Simulation summary

crystal	space group	functional	result
KCdBe₂F₈	C2/m	r2SCAN meta-GGA	mean Bader charge on potassium atoms 0.93 e; mean Bader charge on cadmium atoms 1.55 e; mean Bader charge on beryllium atoms 1.78 e; mean Bader charge on fluorine atoms -0.76 e
Ta2FeB2	Immm	r2SCAN meta-GGA	mean Bader charge on tantalum atoms 1.25 e; mean Bader charge on iron atoms -0.17 e; mean Bader charge on boron atoms -1.17 e
Na₅AuSb₂	R-3m	r2SCAN+rVV10	mean Bader charge on sodium atoms 0.80 e; mean Bader charge on gold atoms -1.00 e; mean Bader charge on antimony atoms -1.51 e
Zn2NiWO6	P21/c	r2SCAN+U	mean Bader charge on zinc atoms 1.39 e; mean Bader charge on nickel atoms 1.38 e; mean Bader charge on tungsten atoms 3.20 e; mean Bader charge on oxygen atoms -1.23 e